Computed values

rev-vdW-DF2 run on reaction Cu(hfac)* + H* → Cu* + Hhfac* on Al/Cu-terminated η2-CuAl(001) (axes b < c < a), Hhfac: hexafluoroacetylacetone (enol), hfac: hexafluoroacetylacetonate (remark: this method puts whole depositions too far uphill) finished: reaction energy (each species adsorbed separately) = 0.43 eV
r²SCAN+rVV10//rev-vdW-DF2 run on loss of one O atom from adsorbed MoO(CH₂CHCH₂) to the Mo(111) surface, leaving Mo(CH₂CHCH₂)* and O* (remark: this method puts whole depositions too far uphill) finished: reaction energy (each species adsorbed separately) = 0.18 eV
RPBE//rev-vdW-DF2 run on the reaction Co(CH3C(O)CHC(CH2)O)(acac)2* → Co(acac)2* + CH3C(O)CHC(CH2)O* on Co(0001), acac: acetylacetonate (remark: this method puts whole depositions too far uphill) finished: reaction energy (each species adsorbed separately) = 0.19 eV
optB88-vdW//rev-vdW-DF2 run on the reaction Ir(cyclo[CCHCHCHCH])(CO)2* → Ir(CO)2* + cyclo[CCHCHCHCH]* on Ir(100) (remark: this method puts whole depositions too far uphill; an adsorbate's ring lies on the surface, and has nearly left its metal) finished: reaction energy (each species adsorbed separately) = 0.45 eV
optB88-vdW//rev-vdW-DF2 run on elementary step N(CH₃)₂* → CH₃N* + CH₃* on the Al-terminated D0₂₃-ZrAl₃(110) slab (remark: not checked against measurements) finished: reaction energy (each species adsorbed separately) = -0.21 eV
r²SCAN+rVV10//rev-vdW-DF2 run on reaction C₂H₂* + O* → CHC* + OH* on the Rh(100) surface (remark: not checked against measurements) finished: reaction energy (each species adsorbed separately) = 0.02 eV
RPBE//rev-vdW-DF2 run on N₂O(ads) → NO(ads) + N(ads) on Ru(0001) at a C₂H₅ precoverage of 4.9 nm⁻², simulation cell of 1.02 nm² in the surface plane (remark: not checked against measurements; the layer has a lower arrangement that the search missed; the search may have missed a lower arrangement of the layer) finished: reaction energy (each species adsorbed separately) = -2.04 eV
rev-vdW-DF2 run on Si₃H₈(ads) → SiH₃SiHSiH₃(ads) + H(ads) on TaSi₂(10-12) (Si termination, I precoverage 6.5 nm⁻²), simulation cell of 1.53 nm² in the surface plane (remark: not checked against measurements; the surface itself rearranges; an adsorbed state may be short-lived; it may split as it lands; the layer rearranges into a higher form than its reference, and a lower one may exist; an adsorbate has partly split; the search may have missed a lower arrangement of the layer) finished: reaction energy (each species adsorbed separately) = 0.74 eV
RPBE//rev-vdW-DF2 run on reaction Ni(cyclo[CCHCHCHCH])(Cp)* → Ni(Cp)* + cyclo[CCHCHCHCH]* on Al-terminated Ni2Al3(10-11) (remark: this method puts whole depositions too far uphill) finished: reaction energy (each species adsorbed separately) = -0.94 eV
RPBE//rev-vdW-DF2 run on reaction Si2H6* → 2 SiH3* on Si-terminated MnP-type RhSi(011) (axes b < a < c) precovered with 4.4 CH2CHCH2 per nm², simulation cell of 1.58 nm² in the surface plane (remark: not checked against measurements; an adsorbed state may be short-lived) finished: reaction energy (each species adsorbed separately) = 0.25 eV
HSE06-D3(BJ)//r²SCAN+rVV10 with a ωB97M-V cluster correction run on SiO₂(101) (α-cristobalite, 4.9 single silanols/nm²), reaction O-SiH2(NEt2)* + OH → O-SiH2(NEtCHMe)* + H2O (hydrogen abstraction by a radical; following O-H* + SiH2(NEt2)2 → O-SiH2(NEt2)* + HNEt2; the grafted Si is bonded to one O of the surface), periodic cell with a 1.63 nm² cross section (remark: not checked against measurements) finished: reaction energy (from the separated reactants to the separated products) = -1.07 eV, reaction energy (from the separated reactants to the adsorbed products, before desorption) = -1.26 eV, desorption energy of the gaseous product = 0.20 eV
rev-vdW-DF2 run on elementary step Al(CH₃)₃* → Al(CH₃)₂* + CH₃* on IrAl(110) (Al/Ir termination) precovered with 7.8 Cl per nm², simulation cell of 1.02 nm² in the surface plane (remark: this method puts whole depositions too far uphill; the layer rearranges into a higher form than its reference, and a lower one may exist; it may split as it lands) finished: reaction energy (each species adsorbed separately) = -0.03 eV
rev-vdW-DF2 run on elementary step SiH₃Br* → SiH₂Br* + H* on the Si-terminated (210) surface of HfSi (cell with b < c < a) (remark: not checked against measurements) finished: reaction energy (each species adsorbed separately) = 0.03 eV
r²SCAN+rVV10//rev-vdW-DF2 run on surface reaction CCHCHCCO_ads → CCHCHC_ads + CO_ads over Pt(111) (remark: not checked against measurements) finished: reaction energy (each species adsorbed separately) = -0.96 eV
optB88-vdW//rev-vdW-DF2 run on the reaction AlH(EtCp)* → Al(EtCp)* + H* on Al/Ru-terminated RuAl(110) (remark: this method puts whole depositions too far uphill; an adsorbate's ring lies on the surface, and has nearly left its metal) finished: reaction energy (each species adsorbed separately) = -0.13 eV
r²SCAN+rVV10 run on Si(100)-(2×1) surface with every surface dimer terminated by one H per atom, etch step (*Si)2(*SiH)SiF + F(g) → (*Si)(*SiH)SiF2 + *Si• (F• breaking the Si-Si back bond), lateral cell area of 1.18 nm² (remark: not checked against measurements) finished: reaction energy (from the separated reactants to the product) = -3.75 eV
HSE06-D3(BJ)//r²SCAN+rVV10 run on β-Si3N4(0001) with 6.0 NH2 and 6.0 NH per nm², etch step (*N)2HfF2 + HF(g) + H2O(g) → (*N)HfF3 + *NH + H2O(g) (HF breaking the Hf-N back bond, with H2O as the proton's relay; once the site has reacted with 1 HF; Hf in place of the reacting Si atom; the site also has a dative bond to *NH; the site also has a dative bond to *NH2), 1.50 nm² cell (remark: not checked against measurements; other bonds change too) finished: reaction energy (from the separated reactants to the separated products, at the best site found) = -1.34 eV
rev-vdW-DF2//r²SCAN+rVV10 run on otherwise adsorbate-free Ge(001)-(2×1), reaction C3H7* → H* + C3H6(g) (β-hydride elimination; the group's β H atom goes to a surface Ge atom that is two bonds from its site) at the two atoms of one dimer (Ge-C3H7 and Ge-H), 2.56 nm² slab cell (remark: not checked against measurements) finished: reaction energy (to the separated products) = 1.68 eV, reaction energy (to the adsorbed products, before desorption) = 1.04 eV, desorption energy of the gaseous product = 0.63 eV
r²SCAN on r²SCAN+rVV10 geometries run on amorphous TiSi₂O₆ network, reaction Ti-O + NH3 → Ti-NH2 + H-O of one molecule with one Ti-O bond, mean value for 3 representative bonds (remark: the same calculation in r2SCAN+rVV10 missed its lab check on reaction energies; a learned potential made the glass; the search is unsure in glasses with a metal; at some sites the attacked bond doesn't fully break) finished: reaction energy (from the free gas and the empty glass, negative if favourable) = 0.59 eV
optB88-vdW//rev-vdW-DF2 run on the reaction SiHCl* → SiH* + Cl* on Co/Si-terminated CoSi2(110) (remark: not checked against measurements) finished: reaction energy (each species adsorbed separately) = -0.25 eV
optB88-vdW//rev-vdW-DF2 run on splitting of CHCHCHCC* into C₂H₂* + CHCC* on the mixed hafnium/nitrogen-terminated HfN(100) surface (remark: not checked against measurements) finished: reaction energy (each species adsorbed separately) = 0.81 eV
r²SCAN+rVV10 run on hydroxylated wurtzite-phase ZnO(0001) surface, with 5.6 bridging OH per nm², reaction O-ZnCl* + H2O → O-Zn(OH)* + HCl (co-reactant's ligand exchange; following O-H* + ZnCl2 → O-ZnCl* + HCl; the grafted Zn is bonded to one O and one OH of the surface), periodic cell with a 1.08 nm² cross section (remark: not checked against measurements; the polar slab has an unscreened field; the reference surface relaxed to a lower form; the surface rearranged as it relaxed) finished: reaction energy (from the separated reactants to the separated products, at the best site found) = 0.86 eV
rev-vdW-DF2 on r²SCAN+rVV10 geometries run on silicon (amorphous, hydrogenated, 10 at.% H, cell formula H₁₂Si₁₀₈), reaction Si-H + HCl → Si-Cl + H2 of one molecule with one Si-H bond, for a typical Si–H bond of 1.5 Å, d(Si–H) = 1.50 Å and d(Si–Si) = 2.33, 2.35, 2.48 Å at the attacked Si, departing H coordinated to 1 Si (remark: the same calculation in r2SCAN+rVV10 missed its lab check on reaction energies; a learned potential made the glass; some cells of the glass have a lower form) finished: reaction energy (from the free gas and the empty glass, with the by-product removed to the gas, negative if favourable) = -0.49 eV
optB88-vdW//rev-vdW-DF2 run on surface reaction CF₃CCHC(CF₃)O* → CF₃CCHC(CF₂)O* + F* over θ-CuAl₂(101) (Al/Cu termination) (remark: not checked against measurements) finished: reaction energy (each species adsorbed separately) = -1.41 eV
PBE0-D3(BJ) on r²SCAN+rVV10 geometries run on organosilicate glass (SiCOH) with CH3/Si = 1 (Si₂₂C₂₂O₃₃H₆₆ model), reaction Si-CH3 + CH3OH → Si-OCH3 + CH4 of one molecule with one Si-CH3 bond, single typical site: bond length 1.86 Å, Si under attack with 2 O and 2 C neighbors, departing C with 3 H and 1 Si neighbors and angles to the bond of 110°, 111° and 112° (remark: the same calculation in r2SCAN+rVV10 missed its lab check on reaction energies; the glass is a bond-switching model) finished: reaction energy (from the free gas and the empty glass, with the by-product removed to the gas, negative if favourable) = -1.19 eV
optB88-vdW//rev-vdW-DF2 run on H₂* → 2 H* on Al-terminated Al₃Ta(110) with 17.2 Al atoms per nm² preadsorbed, simulation cell of 1.4 nm² in the surface plane (remark: not checked against measurements; a stray imaginary mode, so a lower structure may lie near) finished: reaction energy (each species adsorbed separately) = 0.08 eV
rev-vdW-DF2 run on surface step Ti(CH₃)* + H* → Ti* + CH₄* on Ti₅Si₃(0001) terminated by both Si and Ti (remark: this method puts whole depositions too far uphill; the program warned about an electronic state) finished: reaction energy (each species adsorbed separately) = 1.31 eV
rev-vdW-DF2 on r²SCAN+rVV10 geometries run on sp²-bonded a-BN, reaction B-N + HBr → B-Br + H-N of one molecule with one B-N bond, lowest identified by screening such bonds (remark: the same calculation in r2SCAN+rVV10 missed its lab check on reaction energies; the glass is a bond-switching model) finished: reaction energy (from the free gas and the empty glass, negative if favourable) = -2.00 eV
r²SCAN+rVV10//rev-vdW-DF2 run on reaction SiH3CH3* → CH3* + SiH3* on Ni-terminated δ-Ni2Si(100) (axes b < a < c) precovered with 7.6 CH3 per nm², simulation cell of 1.05 nm² in the surface plane (remark: not checked against measurements; the layer rearranges into a higher form than its reference, and a lower one may exist; the search may have missed a lower arrangement of the layer) finished: reaction energy (each species adsorbed separately) = 1.07 eV
r²SCAN+rVV10 run on amorphous Y₂Si₂O₇ network, reaction Si-O + HF → Si-F + H-O of one molecule with one Si-O bond, one scissile bond of 1.65 Å chosen for a low-energy product, 4 O around the attacked Si, 1 Si and 2 Y around the leaving O at 92° and 122° to the scissile bond (remark: this method missed its lab check on reaction energies; a learned potential made the glass; other bonds change too; the search is unsure in glasses with a metal; the molecule falls apart with no barrier) finished: reaction energy (from the free gas and the empty glass, negative if favourable) = -1.49 eV
rev-vdW-DF2 run on the reaction SiH4* → SiH3* + H* on Co/Si-terminated CoSi(100) precovered with 13.7 Si per nm², 1.17 nm² cell (remark: not checked against measurements) finished: reaction energy (each species adsorbed separately) = -1.00 eV
optB88-vdW//rev-vdW-DF2 run on NiCl₂(ad) → NiCl(ad) + Cl(ad) on Ni/Si-terminated NiSi(111) precovered with 2.6 × 10¹⁴ Si atoms/cm², simulation cell of 1.16 nm² in the surface plane (remark: this method puts whole depositions too far uphill; it may split as it lands) finished: reaction energy (each species adsorbed separately) = -0.58 eV